PbSb₂Te₄ [R3̄m, No. 166] by vdW-DF3-opt2 → enthalpy of formation -0.18 eV atom⁻¹
MgFe₂O₄ [Fd3̄m, No. 227], (210) slab by r2SCAN meta-GGA → surface energy σ 1.39 J/m^2
BaCa₃SiN₄ [I4₁/a, No. 88] by HSE06 hybrid DFT → average volume per atom 16.4 Å^3/atom
OsSi [Pm3̄m, No. 221], start: PBEsol by G0W0@PBEsol → electron lifetime at 2 eV (G0W0 on PBEsol) 10.5 fs, electron IMFP at 2 eV from PBEsol-based G0W0 5.4 nm, hole lifetime at 2 eV (G0W0 on PBEsol) 19.8 fs, inelastic mean free path λh for holes at 2 eV from one-shot GW with a PBEsol starting point 10.6 nm, electron IMFP at 5 eV from PBEsol-based G0W0 3.6 nm
Nd₄ZnS₃ [I4/mmm, No. 139] by phonons alone in r2SCAN, at 300 K → electron mean free path λ at 300 K (r2SCAN, with any SOC correction) 9.8 nm, resistivity due to electron-phonon scattering at 300 K 40.64 μΩ cm
Zn₃MnS₄ [I4̄2m, No. 121], (001) slab by r2SCAN+U → surface energy σ 0.75 J/m^2
Sc3InO2 [Pmmn], (011) surface by r2SCAN meta-GGA (remark: perhaps lowered by a distortion) → surface energy σ 1.21 J/m^2
Y₂MnFeO₆ [P2₁/c, No. 14], (001) slab by r2SCAN meta-GGA → valence band maximum below the vacuum level 4.72 eV